Calculated properties

MnCoF4, film, in (100) orientation,, about 10 Å thick ({110} on the underlying tetragonal axes), with Cl for the outermost F by PBE+U -> maximum site-projected spin moment 4.590 μ_B
Pt2Pd2GeSi3 (space group Pm), Bi substituting for Si (site 3 of 3), under -1.6% of biaxial strain in the (001) plane (on the ordered crystal's own axes), 8.33% Bi by DFT (PBEsol) -> lattice parameter along the a axis 5.511 angstrom, unit-cell edge length b 3.520 angstrom, c-axis lattice parameter 6.320 angstrom, average distance from the dopant site to its 8 nearest neighbors 2.830 angstrom, atomic volume change ΔΩ/Ω0 3.248 %
ordered Mg0.5Cd0.5S (space group P4/mmm), P_S (next to 2 Cd and 4 Mg), 1 in 16 by DFT (PBEsol) -> substitutional energy 2.61 eV
Ni4SiGe3 (space group Pm), neutral Ni vacancy (site 4 of 4), 32-atom cell, from the pure elements by DFT (PBE) (remark: doubtful: it includes the strain energy of another functional's geometry) -> formation energy E_f 1.01 eV
MgIn2TiN4 (space group P-6m2), Cd_In, 1 in 8 by DFT (PBEsol) (remark: doubtful) -> net spin magnetisation per cell 0.182 μ_B, maximum site-projected spin moment 0.064 μ_B
Ba6N2AsP (space group Fm-3m) by WC -> computed bandgap energy 0.00 eV
ScGaAl2O6 (space group R3) by HSE06 hybrid DFT -> computed bandgap energy 6.66 eV
ordered SnS0.5Se0.5 (space group Pmn2_1) by DFT (PBE) -> cell volume per atom 26.9 Å³ per atom